First-principles data

compound & system & method & remark & result \\
\hline
bare θ-TaN(0001), ending in Ta & surface Ta atom (bonded to H and 3 N, and to O of the adsorbate; level with the adsorbate-free surface's top heavy atom; one of 2 alike) beside reacted EtOH (split into C2H5O (on Ta) and H (on Ta)), coverage 1.12 per nm² & r2SCAN ΔSCF on r2SCAN+rVV10 geometries & its lab check passed, but had no case like this; the surface is metastable, as it has a lower form; other products may be lower & tantalum 4f7/2 core-electron binding energy shift (ΔCEBE) from the same level in the substrate -0.47 eV; ΔBE_initial(Ta 4f7/2) vs. substrate peak -0.03 eV; final-state contribution to the Ta 4f7/2 core-level shift relative to the substrate peak -0.44 eV \\
OH-terminated amorphous Ta2O5 (4.7 OH nm⁻²) & surface Ta atom (bonded to 5 O, and to O of the adsorbate; 1.9 Å below the adsorbate-free surface's top heavy atom) beside intact adsorbed EtOH, coverage 0.79 per nm² & PBEsol ΔSCF on r2SCAN+rVV10 geometries & its lab check passed, but had no case like this; one small patch, and a learned potential made the glass; the surface is metastable, as it has a lower form; less sure for a transition metal in a compound & tantalum 4f7/2 core-electron binding energy shift (ΔCEBE) from the same level in the substrate 0.33 eV \\